formula & case & functional & largest angle subtended at Pt by C and P [degrees] \\
\hline
gaseous Pt(CO)3(PH3)⁺ & doublet, cation of: tricarbonyl(phosphine)platinum & ωB97X-D3(BJ) & 148 \\